DFT results

crystal & system & method & remark & result \\
\hline
the reaction CH3OH* + O* → CH3O* + OH* on Mo(110) precovered with 10.7 O per nm² & 1.12 nm² cell & rev-vdW-DF2 & this method missed its lab check on clean surfaces' barriers; the layer has a lower arrangement that the search missed; the layer rearranges into a higher form than its reference, and a lower one may exist & transition-state energy relative to the separately adsorbed reactants 0.62 eV; transition-state energy relative to that on the clean surface, both referenced to the gas phase 0.73 eV \\
surface step Hf(NH₂)F₄* + H* → Hf(NH₂)F₃* + HF* on the Hf/N-terminated (100) face of HfN & - & r²SCAN+rVV10//rev-vdW-DF2 & the same calculation in rev-vdW-DF2 missed its lab check; a much lower path may exist; the path's real top is probably higher; probably too high; only an estimate, as no saddle converged; a reactant or product has no intact minimum & transition-state energy relative to the separately adsorbed reactants 4.60 eV \\
reaction CH₃CH₂OH* + Cl* → CH₃CH₂O* + HCl* on Ir(111) precovered with 7.8 Cl per nm² & cell cross-section 1.03 nm^2 & r²SCAN+rVV10//rev-vdW-DF2 & the same calculation in rev-vdW-DF2 missed its lab check on clean surfaces' barriers; the layer rearranges into a higher form than its reference, and a lower one may exist; the barrier may be too high, as the path starts above the reactants' lowest state; the search may have missed a lower arrangement of the layer & transition-state energy relative to the separately adsorbed reactants 1.66 eV; reverse reaction barrier with respect to separately adsorbed products 0.50 eV \\
reaction Rh(MeCp)(chd)* + O* → Rh(cyclo[CH2CHCHCHCHCH])(MeCp)* + OH* on Rh(100) & chd: 1,3-cyclohexadiene & RPBE//rev-vdW-DF2 & an adsorbed state has a lower form, perhaps behind a barrier; a lower minimum lies just before the saddle & transition-state energy relative to the separately adsorbed reactants 0.11 eV \\
Al(CH₃)₂* + ZrBr₄* → Al(CH₃)₂Br* + ZrBr₃* on the Al-terminated (110) surface of D0₂₃ ZrAl₃ & - & r²SCAN+rVV10//rev-vdW-DF2 & the same calculation in rev-vdW-DF2 missed its lab check & transition-state energy relative to the separately adsorbed reactants 0.70 eV \\
MoCl₄* + H* → MoCl₃* + HCl* reaction on the tetragonal polymorph of MoSi₂, (110) surface, Mo/Si-terminated & - & rev-vdW-DF2 & this method missed its lab check; the path's real top is probably higher; only an estimate, as no saddle converged & transition-state energy relative to the separately adsorbed reactants 1.85 eV \\
reaction Ru(C6H6)(chd)* + O* → Ru(cyclo[CCHCHCHCHCH])(chd)* + OH* on Ru(10-11) & chd: 1,3-cyclohexadiene & RPBE//rev-vdW-DF2 & - & transition-state energy relative to the separately adsorbed reactants 1.46 eV \\
the reaction Al(C2H5)3* + RuF5* → Al(C2H5)3F* + RuF4* on Al/Ru-terminated RuAl(110) & - & RPBE//rev-vdW-DF2 & further bonds break past the saddle & transition-state energy relative to the separately adsorbed reactants 0.62 eV \\
reaction Cu(hfac)2* + H* → Cu(hfac)* + Hhfac* on Al/Cu-terminated θ-CuAl2(101) & Hhfac: hexafluoroacetylacetone (enol), hfac: hexafluoroacetylacetonate & RPBE//rev-vdW-DF2 & a bond is so stretched that an adsorbate may be little more than its pieces; the barrier may be far too high, as the path may not begin at the reactant's lowest pose; only an estimate, as no saddle converged & transition-state energy relative to the separately adsorbed reactants 1.26 eV \\